Simulation summary

Crystal, Space group, Method, Magnetization M [Bohr magnetons per atom]
rhombohedral Lu2H5, "R-3m, No. 166", r²SCAN+rVV10, 0.00
tetragonal BiAcTe, "P4/nmm, No. 129", r²SCAN+D4, 0.00
cubic AcHO, "P-43m, No. 215", r²SCAN, 0.00
rhombohedral Sc5N4S, "R-3m, No. 166", r²SCAN, 0.00
rhombohedral Cd2SbSe2I3, "R3m, No. 160", r²SCAN, 0.00
tetragonal CuZr4Si, "I422, No. 97", r²SCAN, 0.00
Zr5Pb3Sb, P63/mcm, r²SCAN, 0.00
tetragonal Cd2RaAs2, "I4/mmm, No. 139", r²SCAN+rVV10, 0.00